Compound	Space group	System	lab value	Functional	Bulk modulus B_0 [GPa]
ordered Ga₀.₅Al₀.₅Te	P6̄m2	-	-	PET-OMAD-S+D3(BJ) (machine-learned potential)	36
SrRh₂Sn₂	I4/mmm	-	-	PET-OMAD-S (machine-learned potential)	83
BaNiCuSi	P6̄m2	-	-	PET-OMat-S (machine-learned potential)	65
Sr₂GaPO₆	Fm3̄m	-	-	PET-OMAD-S (machine-learned potential)	189
Sc₃HfZn₄	P4/mmm	-	-	MACE-MPA-0 (machine-learned potential)	70
hafnium(IV) oxide	P4₂/nmc	-	HfO2 (PbCl2 type, Pnma): bulk modulus 340 GPa	DFT-PBEsol	207
α-anhydrous cadmium sulfate	-	at 4 GPa	-	PET-OMAD-S (machine-learned potential)	91
BaAuGa₂Al	I4̄m2	-	-	hybrid DFT (HSE06)	59
In₃AlAsSb₃	P3m1	-	-	PET-OMAD-S (machine-learned potential)	46
TaTiSi	P-62m	-	-	DFT-PBEsol	191
InAl4As3P2	Imm2	-	-	DFT-PBEsol	74
Sr₂AgAuPd₂Si₄	C222	-	-	DFT-PBEsol	101